Calculated properties

Task: estimate the r2SCAN, of the electrons alone result for GaLiSi$_2$O$_6$ (Cc).
Answer: refractive index (RI) 1.406 and optical birefringence 0.027

Task: estimate the r2SCAN result for lanthanum metaborate (LaB$_3$O$_6$) (P2$_1$).
Answer: rigidity modulus 113 GPa and Young's modulus (Y) 274 GPa

Task: estimate the LAK result for BeK$_4$P$_2$ (R$\bar{3}$m).
Answer: ΔE$_f$ -0.5 eV atom⁻¹

Q: What does HSE06 give for SrCuSF (P4/nmm)?
A: The ΔE$_f$ is -2.2 eV atom⁻¹.

Task: estimate the r2SCAN result for Ir$_2$Co$_3$Fe$_{11}$ (Pm$\bar{3}$m).
Answer: average volume per atom 12 Å^3/atom

Q: What does r2SCAN give for FeTi (Cmmm)?
A: The density ρ is 6.47 g/cm3, the energy relative to competing phases is 45 meV atom⁻¹, the atomisation energy per atom is 4.86 eV atom⁻¹ and the DOS(E$_F$) is 0.41 per eV per atom.
Experiment gives FeTi (CsCl type, Pm-3m) a density of 6.5 g/cm³.

Q: What does r2SCAN give for NiTa$_2$C$_2$ (I4/mmm)?
A: The rigidity modulus is 172 GPa and the Young's modulus (Y) is 429 GPa.

Q: What does r2SCAN give for cadmium nitride (Cd$_3$N$_2$) (R$\bar{3}$c)?
A: The ΔE$_f$ is 0.4 eV atom⁻¹.
In the lab, Cd3N2 (Sc2O3 type, Ia-3) shows a formation enthalpy of 38.6 kcal/mol (298 K).

Q: What does PBE+U give for VRbCl$_3$ (P6$_3$/mmc)?
A: The calculated min. direct gap is 3.29 eV.

Task: estimate the HSE06 result for LiGeP (P3m1).
Answer: calculated min. direct gap 2.34 eV

Task: estimate the the learned potential PET-MAD, at its own relaxed structure and not DFT's result for ZrLu$_2$SO$_8$ (I$\bar{4}$).
Answer: volume after relaxation with a machine learning potential 11.56 Å^3/atom, E$_f$ (MLIP energies, MLIP-relaxed geometries) -3.052 eV atom⁻¹ and formation energy with respect to competing phases, with relaxations and energies from the same ML interatomic potential 66 meV atom⁻¹

Q: What does r2SCAN give for Ni2Si (I4/mmm)?
A: The density ρ is 6.63 g/cm3, the atomisation energy per atom is 5.04 eV atom⁻¹ and the DOS(E$_F$) is 0.39 per eV per atom.
When Ni2Si (Pnma) is measured, the density is 7.2 g/cm³ (290 K).

Q: What does r2SCAN+U+rVV10 give for 1:1 nickel phyllosilicate (Ni$_3$Si$_2$O$_5$(OH)$_4$) (P31m) (remark: the magnetic order is undecided)?
A: The highest magnetic moment on any atom is 1.71 Bohr magnetons, the saturation magnetisation μ_0M_s is 0.40 T and the energy by which FM order is favored over the best competing order is 0.0 meV per magnetic atom.

Task: estimate the PBE result for CsRb3Au4 (Pm-3m).
Answer: average volume per atom 47 Å^3/atom

Task: estimate the PBE result for barium lithium hydride (LiBaH$_3$) (Pm$\bar{3}$m).
Answer: ΔE$_f$ -0.5 eV atom⁻¹

Q: What does r2SCAN+rVV10 give for MgBaCl$_4$ (I4$_1$/a)?
A: The calculated band-gap energy is 6.0 eV.

Q: What does r2SCAN+U give for cobalt orthogermanate (Co$_2$GeO$_4$) (Imma)?
A: The ΔE$_f$ is -1.3 eV atom⁻¹.

Q: What does r2SCAN give for molybdic anhydride (MoO$_3$) (R3c)?
A: The density ρ is 4.44 g/cm3, the energy relative to competing phases is 14 meV atom⁻¹ and the atomisation energy per atom is 5.59 eV atom⁻¹.
In the lab, MoO3 (Pnma) shows a density of 4.7 g/cm³ (298 K). In the lab, MoO3 (rhombic, Pnma) shows a cohesive energy of 5.5367 eV per atom (0 K).

Q: What does HSE06 give for GeNb$_2$Te$_4$ (P2$_1$/c)?
A: The calculated band-gap energy is 0.2 eV.

Q: What does r2SCAN+U give for BaSr2Mn3O9 (P4/mmm)?
A: The density ρ is 6.10 g/cm3.

Task: estimate the r2SCAN+rVV10 result for CrAl$_2$Cu$_2$Se$_5$ (C2).
Answer: highest magnetic moment on any atom 3.46 Bohr magnetons, saturation magnetisation μ_0M_s 0.21 T, absolute DOS spin polarization at E$_F$ 100 % and energy by which FM order is favored over the best competing order 7.6 meV per magnetic atom

Q: What does r2SCAN give for PtGdAs (P6$_3$mc)?
A: The average volume per atom is 21 Å^3/atom.

Q: What does r2SCAN give for Zr$_3$Np$_2$Si$_4$ (P2$_1$/c)?
A: The average volume per atom is 20 Å^3/atom.

Q: What does r2SCAN give for Li3ScO2(N3)2 (C2/m)?
A: The density ρ is 2.46 g/cm3, the energy relative to competing phases is 94 meV atom⁻¹ and the atomisation energy per atom is 4.76 eV atom⁻¹.